First-principles data

We ran HSE06 hybrid DFT on Hf2TiRh3 (P4/mmm) (remark: doubtful: it includes the strain energy of another functional's geometry) and found that its formation energy from the elements is -0.95 eV/atom.

When Bi3InSe6 (Cmc21) is calculated with r2SCAN meta-GGA, the formation energy from the elements is -0.42 eV/atom.

When Ti5Ru4Rh (P4/mmm) is calculated with BEEF-vdW (remark: doubtful: it includes the strain energy of another functional's geometry), the formation energy from the elements is -0.75 eV/atom.

We ran SevenNet-l3i5 (machine-learned potential) on SrLa2ZrO6 (R3) and found that its formation energy from the elements is -3.30 eV/atom.

We ran HSE06 hybrid DFT on Ca4Ag2Ga (R-3m) (remark: doubtful: it includes the strain energy of another functional's geometry) and found that its formation energy from the elements is -0.25 eV/atom.

When Ta3Mo3C4N2 (P2) is calculated with HSE06 hybrid DFT, the formation energy from the elements is -0.53 eV/atom.

When ordered Ta0.5Nb0.5 (R-3m) is calculated with r2SCAN meta-GGA, the formation energy from the elements is 0.11 eV/atom.

We ran r²SCAN+SOC on Y2CuAl3 (Cm) and found that its formation energy from the elements is -0.51 eV/atom.